r2SCAN+rVV10 gives the band of the O-H stretch of weakly hydrogen-bonded OH bonded to Si (one mode per cell) at the reacting site after the step O-H* + Hf(MeCp)2Me(OMe) → O-Hf(MeCp)2Me* + MeOH on (101) surface of α-cristobalite SiO2 with 4.9 Q³ silanols/nm² (1.6 nm² cell) (remark: such values missed their lab check in r2SCAN+rVV10; the product may have lower forms) a harmonic frequency of 3739 cm⁻¹ and a harmonic wavenumber after deuteration (H → D) of 2723 cm⁻¹.
HSE06+D3(BJ)//r2SCAN+rVV10 gives Bi_4 on hydroxylated m-HfO2(-111) (2.3 terminal and 2.3 bridging OH groups per nm²) (unreacted with the surface) (remark: the same calculation in r2SCAN+rVV10 missed its lab check; the flat form isn't level) an energy change on going from the flat-lying to the heaped or upright form of -0.93 eV.